{"formula": "cubic Ti₃Sn intermetallic", "sg": "Pm3̄m", "xc": "PBEsol+DMFT", "maximum dynamically screened moment of a d shell in the paramagnetic state [Bohr magnetons]": 0.364, "highest instantaneous on-site magnetic moment of the d electrons [Bohr magnetons]": 1.698}
{"formula": "orthorhombic erbium manganite", "sg": "Pnma", "xc": "PBEsol+DMFT", "maximum dynamically screened moment of a d shell in the paramagnetic state [Bohr magnetons]": 3.778, "highest instantaneous on-site magnetic moment of the d electrons [Bohr magnetons]": 3.920}
{"formula": "rhombohedral PdNi₂Sn₄ intermetallic", "sg": "R3̄m", "xc": "PBEsol+DMFT", "maximum dynamically screened moment of a d shell in the paramagnetic state [Bohr magnetons]": 0.040, "highest instantaneous on-site magnetic moment of the d electrons [Bohr magnetons]": 0.955, "quasi-particle mass in units of the bare band mass": 1.109}
{"formula": "hexagonal tantalum tungsten molybdenum phosphide TaWMoP₃", "sg": "P6̄m2", "xc": "PBEsol+DMFT", "maximum dynamically screened moment of a d shell in the paramagnetic state [Bohr magnetons]": 0.098, "highest instantaneous on-site magnetic moment of the d electrons [Bohr magnetons]": 1.729}
{"formula": "Co₂PtNi₂ intermetallic", "case": "thin (001)-oriented layer, approximately 8 Å in thickness, {110}-oriented in the parent tetragonal frame, manganese in place of the outermost cobalt", "xc": "PBEsol+DMFT", "maximum dynamically screened moment of a d shell in the paramagnetic state [Bohr magnetons]": 4.050, "highest instantaneous on-site magnetic moment of the d electrons [Bohr magnetons]": 4.123}
{"formula": "cubic NbCo₄Al intermetallic", "sg": "F4̄3m", "case": "Ge on the Al site, on 1 of 4 sublattice sites", "xc": "PBEsol+DMFT", "maximum dynamically screened moment of a d shell in the paramagnetic state [Bohr magnetons]": 0.307, "highest instantaneous on-site magnetic moment of the d electrons [Bohr magnetons]": 1.751}
{"formula": "tetragonal palladium nickel selenide PdNi₅Se₈", "sg": "I4̄m2", "case": "neutral Se-on-Ni antisite defect (6-fold site), 28-atom simulation cell", "xc": "PBEsol+DMFT", "maximum dynamically screened moment of a d shell in the paramagnetic state [Bohr magnetons]": 0.163, "highest instantaneous on-site magnetic moment of the d electrons [Bohr magnetons]": 1.091}
{"formula": "cubic Co₇Ni intermetallic", "sg": "Fm3̄m", "case": "Ir on the Co site (next to 12 Co), 3.57% Ir doping", "xc": "PBEsol+DMFT", "maximum dynamically screened moment of a d shell in the paramagnetic state [Bohr magnetons]": 0.855, "highest instantaneous on-site magnetic moment of the d electrons [Bohr magnetons]": 1.644}